DFT results

Calculations on Ca migration by the vacancy mechanism in Al2O3 in R-3c (corundum, on Al's site, paired with a vacancy of Al, charge -4) with HSE06 (remark: 2 of the search's elastic bands or relaxations gave no result, which could hide a lower path; The guest and the vacancy have formal charges of one sign, so they may repel, and be kept together only by the definition) yield an energy barrier for migration within the (0 0 1) plane of 2.52 eV and a peak energy of the highest guest-atom jump of 2.51 eV.
With HSE06, we obtain for C hopping between interstitial positions in hexagonal AlN in P6_3mc (wurtzite, doubly negative) (remark: In r2SCAN a form with the displaced host atom further from the guest, or the host further rearranged, lies up to 0.1 eV below the lowest compact form) a migration energy (Em) for three-dimensional transport of 1.90 eV.
With r2SCAN, we obtain for He migration by the interstitial mechanism in TiO2 in I41/amd (anatase, charge 0) a migration energy (Em) for three-dimensional transport of 0.20 eV.
Calculations on the Re–vacancy pair moving on the W sublattice in cubic W in Im-3m (bcc) with r2SCAN (remark: The final single points moved r2SCAN's barrier by +0.27 eV, so it depends on the k-points, or on which electronic state a run finds) yield a migration energy (Em) for three-dimensional transport of 2.02 eV, a peak energy of the highest guest-atom jump of 2.02 eV, an activation energy of the diffusion coefficient of 5.49 eV, a vacancy formation energy (Evf) of 3.67 eV and a solute-vacancy binding energy (positive = attractive) of 0.20 eV. In the lab, W (Im-3m) shows an activation energy of diffusion of 141 kcal/mol (for Re, approximate value).
Calculations on H migration by the interstitial mechanism in ZrSiO4 (zircon-type, charge -1) with RPA+ on r2SCAN's orbitals (remark: this method missed its lab check) yield a migration energy barrier for 3D percolation of 0.30 eV.
Calculations on Mg hopping between interstitial positions in SnO2 (rutile, doubly positive) with r2SCAN (remark: this method missed its lab check) yield a migration energy barrier in the [0 0 1] direction of 0.32 eV.
With CCSD(T) embedded in RPA+, we obtain for Sc migration by the vacancy mechanism in GaN (wurtzite, on Ga's site, paired with a vacancy of Ga, charge -3) (remark: this method missed its lab check) a (0 0 1) in-plane migration barrier of 2.31 eV.
Calculations on W hopping between interstitial positions in SiC (4H, net charge 0) with CCSD(T) embedded in RPA+ (remark: this method missed its lab check) yield a (0 0 1) in-plane migration barrier of 3.44 eV.
Calculations on Ta hopping between interstitial positions in cubic Sc2O3 in Ia-3 (bixbyite, net charge +5) with r2SCAN (remark: r2SCAN's barrier changed by -0.33 eV from the smaller supercell to the larger, so it may not be converged in the cell's size) yield a migration energy (Em) for three-dimensional transport of 3.22 eV.
With r2SCAN, we obtain for Cr hopping between interstitial positions in ZnTe (zinc-blende, singly positive, unpaired electrons: 5) (remark: this method missed its lab check) a migration energy barrier for 3D percolation of 0.31 eV.
Calculations on Ni hopping between interstitial positions in cubic CaF2 in Fm-3m (fluorite-type, net charge 0) with r2SCAN yield a migration energy (Em) for three-dimensional transport of 0.64 eV.
With HSE06, we obtain for the F–vacancy pair moving on the O sublattice in ZrO2 (monoclinic, singly positive) (remark: this method missed its lab check) a (1 0 0) in-plane migration barrier of 2.70 eV.
With r2SCAN, we obtain for Sb migration by the interstitial mechanism in LiTaO3 in R3c (rhombohedral, charge +5) an energy barrier for migration within the (0 0 1) plane of 4.16 eV and an upper limit on E_mig for 3D diffusion of 5.04 eV.
Calculations on Fe hopping between interstitial positions in cubic AlAs in F-43m (zinc-blende, singly positive, unpaired electrons: 3) with r2SCAN yield a migration energy (Em) for three-dimensional transport of 0.59 eV.
With HSE06, we obtain for Cu migration by the vacancy mechanism in ZnS in F-43m (zinc-blende, on Zn's site, paired with a vacancy of Zn, charge -3) (remark: The guest and the vacancy have formal charges of one sign, so they may repel, and be kept together only by the definition) a migration energy (Em) for three-dimensional transport of 1.19 eV and a peak energy of the highest guest-atom jump of 1.01 eV.
With r2SCAN, we obtain for Br hopping between interstitial positions in cubic C in Fd-3m (diamond-cubic, singly positive) a migration energy (Em) for three-dimensional transport of 5.90 eV.